Compound & Case & Method & Remark & Change in ideal tensile strength relative to the clean grain boundary [%] \\
\hline
fcc Cu bicrystal with substitutional Cl at its Σ5 (310)[001] symmetric tilt boundary & Cl boundary coverage Γ = 1/(0.20 nm²), extension normal to the boundary at 0 K with the in-plane lattice clamped, bicrystal with 40 sites, least width 3.6 Å and 12 Å between adjacent boundaries & DFT-PBEsol & not checked against measurements; the boundary with Cl rearranged before its highest stress & -37.6 \\